DFT results

| formula | system | theory | remark | result |
|---|---|---|---|---|
| freestanding HfO2 membrane with (101) faces and 8 cation layers, derived from the polar oIII polymorph (Pca2_1) | polar axis along c, 1 H2O adsorbed on each surface and 1 H⁺ transferred from the positive to the negative surface per 36 Å² cell | one-shot HSE06 on r²SCAN+rVV10 orbitals and geometries | not checked against measurements; sensitive to the arrangement of H; the k-mesh can miss a band edge | electron affinity of the P+ face measured from the bulk E_C 0.97 eV; electron affinity χ of the negatively poled surface, referenced to the bulk conduction band minimum 1.23 eV |
| M-phase (P21/c) ZrO2 (-111) film with 6 layers of metal ions and vacuum on both sides | pristine surface | r²SCAN+rVV10 | not checked against measurements; the k-mesh can miss a band edge | E_ea relative to the bulk conduction-band edge (mean of both sides) 3.02 eV |
| freestanding Hf0.5Zr0.5O2 membrane with (100) faces and 7 cation layers, derived from the polar oIII polymorph (Pca2_1) | polar c axis, layer-by-layer Hf/Zr ordering, no adsorbates | one-shot HSE06 on r²SCAN+rVV10 orbitals and geometries | not checked against measurements; the k-mesh can miss a band edge | electron affinity of the P+ face measured from the bulk E_C 2.82 eV; electron affinity χ of the negatively poled surface, referenced to the bulk conduction band minimum 3.07 eV |